Calculated properties

Q: What does MS2 give for a (001)-oriented surface of hafnium titanium oxide (HfTiO4) in P21 (5.0 Å film) (remark: doubtful: it includes the strain energy of another functional's geometry)?
A: The surface energy is 2.51 J/m2.